Computed values

Within hybrid DFT (HSE06), ordered Na0.5Li0.5B6C (Pm) (remark: doubtful: it includes the strain energy of another functional's geometry) is found to have a ΔE_mix vs. Amm2 LiB6C and Amm2 NaB6C of 0.665 meV/atom.